Simulation summary

Crystal, Symmetry, Functional, Result
Ni2CuTe4, Fd-3m, GGA-PBEsol, mass per unit volume 7.429 g/cm³; nearest-neighbor distance averaged over all atoms 2.541 Å; lattice constant a 10.73 Å; mean interatomic distance between copper and its 4 nearest neighbouring atoms 2.529 Å
intermetallic Ti2Zn5Rh, #139, GGA-PBEsol, mass per unit volume 7.688 g/cm³; nearest-neighbor distance averaged over all atoms 2.652 Å; lattice constant a 5.303 Å; cell parameter along the c axis 8.072 Å; mean interatomic distance between rhodium and its 12 nearest neighbouring atoms 2.720 Å; mean interatomic distance between zinc and its 12 nearest neighbouring atoms 2.720 Å
CuPd5P2As2, #42, GGA-PBEsol, mass per unit volume 7.702 g/cm³; nearest-neighbor distance averaged over all atoms 2.370 Å; lattice constant a 7.683 Å; b-axis length 8.243 Å; cell parameter along the c axis 10.99 Å; mean interatomic distance between copper and its 6 nearest neighbouring atoms 2.529 Å
scandium aluminum gallium nitride (Sc2AlGa3N6), #12, DFT-LDA, mass per unit volume 5.910 g/cm³; nearest-neighbor distance averaged over all atoms 2.074 Å; lattice constant a 5.228 Å; b-axis length 9.092 Å; cell parameter along the c axis 5.142 Å; angle between the a and c axes of the conventional cell 109.5 deg
In6As2PSb3, P31m, GGA-PBE, mass per unit volume 5.272 g/cm³; nearest-neighbor distance averaged over all atoms 2.693 Å; lattice constant a 7.787 Å; cell parameter along the c axis 7.406 Å; mean interatomic distance between phosphorus and its 4 nearest neighbouring atoms 2.638 Å; mean interatomic distance between arsenic and its 4 nearest neighbouring atoms 2.732 Å
MgZn3Si4N8, P1, GGA-PBE, mass per unit volume 4.341 g/cm³; nearest-neighbor distance averaged over all atoms 1.830 Å; lattice constant a 5.064 Å; b-axis length 5.289 Å; cell parameter along the c axis 6.353 Å; mean interatomic distance between magnesium and its 4 nearest neighbouring atoms 2.089 Å
SiGe5N8, #82, GGA-PBEsol, mass per unit volume 5.434 g/cm³; nearest-neighbor distance averaged over all atoms 1.806 Å; lattice constant a 6.770 Å; cell parameter along the c axis 6.711 Å; mean interatomic distance between germanium and its 4 nearest neighbouring atoms 1.845 Å; mean interatomic distance between silicon and its 4 nearest neighbouring atoms 1.756 Å
ScGa2, Fd-3m, GGA-PBEsol, mass per unit volume 6.034 g/cm³; nearest-neighbor distance averaged over all atoms 2.769 Å; lattice constant a 7.405 Å; mean interatomic distance between gallium and its 6 nearest neighbouring atoms 2.618 Å
lead zirconium tin oxide (Pb3ZrSn2O9), #38, r2SCAN meta-GGA, mass per unit volume 8.575 g/cm³; nearest-neighbor distance averaged over all atoms 2.108 Å; lattice constant a 4.117 Å; b-axis length 17.46 Å; cell parameter along the c axis 5.897 Å; mean interatomic distance between tin and its 5 nearest neighbouring atoms 2.053 Å
Pb2TeSe, #123, r2SCAN meta-GGA, mass per unit volume 7.971 g/cm³; nearest-neighbor distance averaged over all atoms 3.185 Å; mean interatomic distance between tellurium and its 6 nearest neighbouring atoms 3.186 Å; mean interatomic distance between selenium and its 6 nearest neighbouring atoms 3.186 Å
zirconium tantalum carbide (Zr3TaC4), #221, GGA-PBE, mass per unit volume 8.336 g/cm³; nearest-neighbor distance averaged over all atoms 2.322 Å; lattice constant a 4.644 Å; mean interatomic distance between tantalum and its 6 nearest neighbouring atoms 2.322 Å; mean interatomic distance between zirconium and its 6 nearest neighbouring atoms 2.322 Å
IrPt, P4/mmm, GGA-PBEsol, mass per unit volume 22.17 g/cm³; nearest-neighbor distance averaged over all atoms 2.734 Å; mean interatomic distance between platinum and its 12 nearest neighbouring atoms 2.738 Å; mean interatomic distance between iridium and its 12 nearest neighbouring atoms 2.738 Å